gas-phase reaction AuMe(NMe3) → AuMe + NMe3 | a collision-limit estimate on r2SCAN-D4//PBE0-D3(BJ) (remark: not checked against measurements) | log10 of an upper bound on the high-pressure rate constant in s⁻¹ (200 °C) 2.9 | log10 of an upper bound on the high-pressure rate constant in s⁻¹ (300 °C) 5.5 | log10 of an upper bound on the high-pressure rate constant in s⁻¹ (400 °C) 7.2
gas-phase reaction NbCl4(NMe2) → NbCl4 + NMe2 | a collision-limit estimate on ωB97M(2)//PBE0-D3(BJ) (remark: not checked against measurements) | log10 of an upper bound on the high-pressure rate constant in s⁻¹ (200 °C) -8.6 | log10 of an upper bound on the high-pressure rate constant in s⁻¹ (300 °C) -3.8 | log10 of an upper bound on the high-pressure rate constant in s⁻¹ (400 °C) -0.4
gas-phase reaction HfCl(NMe2)3 → Hf(NMe2)3 + Cl | a collision-limit estimate on CCSD(T)//PBE0-D3(BJ) (remark: not checked against measurements) | log10 of an upper bound on the high-pressure rate constant in s⁻¹ (200 °C) -42.8 | log10 of an upper bound on the high-pressure rate constant in s⁻¹ (300 °C) -32.3 | log10 of an upper bound on the high-pressure rate constant in s⁻¹ (400 °C) -25.0
gas-phase reaction LaFCl2 → LaCl2 + F | a collision-limit estimate on ωB97M(2)//PBE0-D3(BJ) (remark: not checked against measurements) | log10 of an upper bound on the high-pressure rate constant in s⁻¹ (200 °C) -56.3 | log10 of an upper bound on the high-pressure rate constant in s⁻¹ (300 °C) -43.6 | log10 of an upper bound on the high-pressure rate constant in s⁻¹ (400 °C) -34.7
gas-phase reaction TaCl4(OSiH3) → TaCl3(OSiH3) + Cl | a collision-limit estimate on r2SCAN-D4//PBE0-D3(BJ) (remark: not checked against measurements) | log10 of an upper bound on the high-pressure rate constant in s⁻¹ (200 °C) -25.1 | log10 of an upper bound on the high-pressure rate constant in s⁻¹ (300 °C) -17.7 | log10 of an upper bound on the high-pressure rate constant in s⁻¹ (400 °C) -12.5
gas-phase reaction GaBr3(OH2) → GaBr3 + H2O | a collision-limit estimate on r2SCAN-D4//PBE0-D3(BJ) (remark: not checked against measurements) | log10 of an upper bound on the high-pressure rate constant in s⁻¹ (200 °C) 8.5 | log10 of an upper bound on the high-pressure rate constant in s⁻¹ (300 °C) 9.9 | log10 of an upper bound on the high-pressure rate constant in s⁻¹ (400 °C) 10.8
gas-phase reaction Rh(iPr-amd)(cod) → Rh(cod) + iPr-amd, cod: 1,5-cyclooctadiene, iPr-amd: N,N'-diisopropylacetamidinato | a collision-limit estimate on ωB97M(2)//PBE0-D3(BJ) (remark: not checked against measurements) | log10 of an upper bound on the high-pressure rate constant in s⁻¹ (200 °C) -23.9 | log10 of an upper bound on the high-pressure rate constant in s⁻¹ (300 °C) -15.9 | log10 of an upper bound on the high-pressure rate constant in s⁻¹ (400 °C) -10.3
the gas-phase reaction Ti(MeCp)Cl3 → Ti(MeCp)Cl2 + Cl | a collision-limit estimate on PBE0-D3(BJ) (remark: not checked against measurements) | log10 of an upper bound on the high-pressure rate constant in s⁻¹ (200 °C) -20.8 | log10 of an upper bound on the high-pressure rate constant in s⁻¹ (300 °C) -14.2 | log10 of an upper bound on the high-pressure rate constant in s⁻¹ (400 °C) -9.5
gas-phase reaction Ti(allyl)Cl3 → TiCl3 + allyl | a collision-limit estimate on CCSD(T)//PBE0-D3(BJ) (remark: not checked against measurements; the program warned about an electronic state) | log10 of an upper bound on the high-pressure rate constant in s⁻¹ (200 °C) -2.3 | log10 of an upper bound on the high-pressure rate constant in s⁻¹ (300 °C) 1.3 | log10 of an upper bound on the high-pressure rate constant in s⁻¹ (400 °C) 3.9
the gas-phase reaction [InBr]2 → 2 InBr | a collision-limit estimate on ωB97M(2)//PBE0-D3(BJ) (remark: not checked against measurements) | log10 of an upper bound on the high-pressure rate constant in s⁻¹ (200 °C) 7.2 | log10 of an upper bound on the high-pressure rate constant in s⁻¹ (300 °C) 8.9 | log10 of an upper bound on the high-pressure rate constant in s⁻¹ (400 °C) 10.0
gas-phase reaction [PbI2]2 → 2 PbI2 | a collision-limit estimate on CCSD(T)//PBE0-D3(BJ) (remark: not checked against measurements) | log10 of an upper bound on the high-pressure rate constant in s⁻¹ (200 °C) 6.4 | log10 of an upper bound on the high-pressure rate constant in s⁻¹ (300 °C) 8.8 | log10 of an upper bound on the high-pressure rate constant in s⁻¹ (400 °C) 10.4
gas-phase reaction Ge(NMe2) → Ge + NMe2 | a collision-limit estimate on ωB97M-V//PBE0-D3(BJ) (remark: not checked against measurements) | log10 of an upper bound on the high-pressure rate constant in s⁻¹ (200 °C) -16.5 | log10 of an upper bound on the high-pressure rate constant in s⁻¹ (300 °C) -10.7 | log10 of an upper bound on the high-pressure rate constant in s⁻¹ (400 °C) -6.7